Task: estimate the r²SCAN+SOC result for electrons in Ba6Hf5S16 (space group I4/mmm) (remark: The undoped crystal's own electrons and holes change the coefficient by 10 μV/K or more up to 10¹⁸ per cm³ at 900 K, and the second set's often at heavier doping and lower temperature too. Those values hang on the gap, and on giving electrons and holes the same relaxation time. r2SCAN usually makes a gap too narrow. HSE06 gives these bands a gap of 1.32 eV).
Answer: maximum S²σ/τ at 300 K 4.1 ×10¹⁰ W/(m K² s), maximum S²σ/τ at 600 K 13 ×10¹⁰ W/(m K² s) and maximum S²σ/τ at 900 K 25 ×10¹⁰ W/(m K² s)

Q: What does HSE06+SOC give for hole-type charge carriers in lead bismuth selenide (Pb2Bi2Se5) (space group P-3m1)?
A: The maximum S²σ/τ at 600 K is 60 ×10¹⁰ W/(m K² s) and the maximum S²σ/τ at 900 K is 80 ×10¹⁰ W/(m K² s).

Task: estimate the r²SCAN+SOC result for hole-type charge carriers in BaO8Te3 (space group C2/c).
Answer: maximum S²σ/τ at 900 K 16 ×10¹⁰ W/(m K² s)

Q: What does r²SCAN+SOC give for electron carriers in strontium tin telluride (SrSn4Te5) (space group Immm) (remark: The undoped crystal's own electrons and holes change the coefficient by 10 μV/K or more up to 10¹⁸ per cm³ at 600 K and up to 10¹⁹ at 900 K, and the second set's often at heavier doping and lower temperature too. Those values hang on the gap, and on giving electrons and holes the same relaxation time. r2SCAN usually makes a gap too narrow. HSE06 gives these bands a gap of 0.48 eV)?
A: The (S²σ/τ)_max at T = 300 K subject to abs(S) ≥ 100 μV/K is 15 ×10¹⁰ W/(m K² s) and the (S²σ/τ)_max at T = 600 K subject to abs(S) ≥ 100 μV/K is 61 ×10¹⁰ W/(m K² s).

Task: estimate the HSE06+SOC result for hole-type charge carriers in AsRuSb (space group Pmn21).
Answer: maximum S²σ/τ at 300 K 33 ×10¹⁰ W/(m K² s), maximum S²σ/τ at 600 K 90 ×10¹⁰ W/(m K² s) and maximum S²σ/τ at 900 K 130 ×10¹⁰ W/(m K² s)

Q: What does HSE06+SOC give for electron carriers in C2H3KN8O2 (space group P-1)?
A: The maximum S²σ/τ at 900 K is 9.0 ×10¹⁰ W/(m K² s).

Q: What does HSE06+SOC give for electron carriers in Mo2S4Se2W (space group P3m1)?
A: The (S²σ/τ)_max at T = 300 K subject to abs(S) ≥ 100 μV/K is 5.7 ×10¹⁰ W/(m K² s), the (S²σ/τ)_max at T = 600 K subject to abs(S) ≥ 100 μV/K is 11 ×10¹⁰ W/(m K² s) and the (S²σ/τ)_max at T = 900 K subject to abs(S) ≥ 100 μV/K is 20 ×10¹⁰ W/(m K² s).

Task: estimate the HSE06+SOC result for hole-type charge carriers in Ca-Mg-Bi compound CaMg5Bi4 (space group P-3m1).
Answer: maximum S²σ/τ at 600 K 7.1 ×10¹⁰ W/(m K² s) and maximum S²σ/τ at 900 K 13 ×10¹⁰ W/(m K² s)

Q: What does HSE06+SOC give for hole-type charge carriers in GeNiS3 (space group C2/m)?
A: The maximum S²σ/τ at 300 K is 7.3 ×10¹⁰ W/(m K² s).

Q: What does r²SCAN+SOC give for holes in InV3O9 (space group C2/c) (remark: The holes are so heavy that they may hop rather than move in bands, which the calculation assumes)?
A: The maximum S²σ/τ at 300 K is 5.5 ×10¹⁰ W/(m K² s), the maximum S²σ/τ at 600 K is 7.1 ×10¹⁰ W/(m K² s) and the maximum S²σ/τ at 900 K is 7.9 ×10¹⁰ W/(m K² s).

Q: What does HSE06+SOC give for electron carriers in orthorhombic Br2Ca?
A: The (S²σ/τ)_max at T = 300 K subject to abs(S) ≥ 100 μV/K is 6.2 ×10¹⁰ W/(m K² s) and the (S²σ/τ)_max at T = 600 K subject to abs(S) ≥ 100 μV/K is 30 ×10¹⁰ W/(m K² s).

Q: What does HSE06+SOC give for hole-type charge carriers in indium sulfide (InS) (space group P-6m2)?
A: The maximum S²σ/τ at 900 K is 26 ×10¹⁰ W/(m K² s).